When Y5Ti3N8 [R-3m] is calculated with PBEsol+DMFT, the largest local d moment surviving at long times in the paramagnet is 0.091 Bohr magnetons, the maximum short-time (τ = 0) d-shell moment is 1.363 Bohr magnetons and the quasiparticle mass renormalisation is 1.125.
We ran PET-OMat-S (machine-learned potential) on chromium titanium hafnium nitride (CrTi2HfN4) [Cmmm] and found that its formation enthalpy is -1.43 eV/atom.
When scandium indium telluride (ScInTe2) [P-3m1] is calculated with r2SCAN meta-GGA, the formation enthalpy is -0.98 eV/atom.
We ran HSE06 hybrid DFT on ordered YGa0.5In0.5N2 [Cmmm] (remark: doubtful: the cell's symmetry or starting geometry may have kept it from a lower structure) and found that its calculated E_gap is 1.21 eV.
When CaO8P2Si [C2/c] (uniaxial strain ε = -3.6% along [001]) is calculated with DFT (PBEsol), the energy relative to the unstrained structure is 6.468 meV/atom and the axial stress under uniaxial loading (tensile positive) is -4.986 GPa.
We ran DFT (PBEsol) on ordered Hg0.75Zn0.25Se0.5Te0.5 [Pmm2] and found that its calculated E_gap is 0.00 eV.
We ran DFT (PBEsol) on B4Sb5Sc [I-4] and found that its electron effective mass m* is 0.79 m_0.
We ran r2SCAN+rVV10 on nickel silver manganese oxide (NiAg2Mn2O6) [R3] (under 6 GPa pressure) and found that its largest local spin magnetic moment μ_spin is 2.806 Bohr magnetons.
When sodium indium iron oxide (Na2InFeO4) [P2/m] is calculated with DFT (PBEsol) (remark: doubtful), the electron effective mass m* is 3.90 m_0.
We ran SCAN on TiP-type AsHf and found that its calculated E_gap is 0.00 eV.
We ran DFT-LDA on Bi6O8S [R-3] (under 10 GPa pressure) and found that its calculated E_gap is 1.55 eV.
We ran r2SCAN+rVV10 on the Pd-Ni-Al compound Pd6NiAl2 [Fmmm] and found that its DOS near EF (about ±0.2 eV) is 0.571 states/eV per atom.